Calculated properties

| compound | system | functional | remark | result |
|---|---|---|---|---|
| oxidation of the Si–Ge bond in SiH(GeH3)2-GeH3 (a cluster model of SiGe) by aqueous H2O2 in the presence of F⁻ | multi-step oxidation pathway, 3 extra explicit waters, 1 mol L⁻¹ pre-associated etchant | r2SCAN-D4/SMD//B3LYP-D4 | this method missed its lab check; the change with temperature is unreliable; ωB97M-V's barriers for Ge and SiGe are far above those from measured etch rates | common logarithm of the transition-state theory (TST) rate per bond per second with 1 molar pre-associated etchant at 80 °C 0.8 |
| attack by two HF(aq) on the SiN_x model cluster Si(NHSiH3)(NH2)2-NH2 with rupture of the Si–N bond | extra explicit H2O: 3, etchant: 1 mol/L, preassociated, mechanism: associative | LC-ωPBE-D3(BJ)/SMD//B3LYP-D4 | this method missed its lab check; the change with temperature is unreliable; ωB97M-V's Si-N barriers are far below those from measured etch rates | common logarithm of the transition-state theory (TST) rate per bond per second with 1 molar pre-associated etchant at 80 °C 6.1 |
| the aqueous cleavage of the Ga-N bond of [Ga(OH)3-NH2]⁻ (a cluster model of GaN in an alkali) by H3PO4 | 3 further explicit waters, etchant at 1 mol/L, a path on which the metal first binds the new group | LC-ωPBE-D3(BJ)/SMD//B3LYP-D4 | this method missed its lab check; the change with temperature is unreliable; the metal has fewer neighbors than in many solids, so may react far more easily than its film; the metal may hold too few waters; ωB97M-V's barriers on metals are below measured ones | log10 of the Eyring rate constant per bond (s⁻¹) at 80 °C and 1 M etchant 7.8; log10 of the Eyring rate constant per bond (s⁻¹) at 160 °C and 1 M etchant 8.9 |
| the aqueous cleavage of the Ti-O bond of Ti(OH)3-OTi(OH)3 (a cluster model of TiO2) by oxalic acid | 3 further explicit waters, etchant at 1 mol/L, a path on which the metal first binds the new group | ωB97M-V/C-PCM//B3LYP-D4 | this method missed its lab check; the change with temperature is unreliable; the metal has fewer neighbors than in many solids, so may react far more easily than its film; the metal may hold too few waters; ωB97M-V's barriers on metals are below measured ones; forms with a further bridge, which can be much lower, were left out | log10 of the Eyring rate constant per bond (s⁻¹) at 80 °C and 1 M etchant 4.4 |